First-principles data

compound & space group & case & functional & mean N–W distance (defect N to 3 W neighbours) [Å] & mean O–W distance (defect O to 3 W neighbours) [Å] \\
\hline
2H-WSe₂ & P6₃/mmc & complex formed by a N-for-Se substitution and an O-for-Se substitution (N_Se–O_Se), 2H phase, experimental lattice constants, charge state -1, C_3v symmetry & HSE06 hybrid DFT & 2.011 & 2.077 \\